Calculations on a Br atom (bonded to Ge; one of 4 alike) of gaseous germanium tetrabromide (GeBr4) (isolated-molecule calculation) with r2SCAN+rVV10 yield a bond length d(Br-Ge) of 2.28 Å.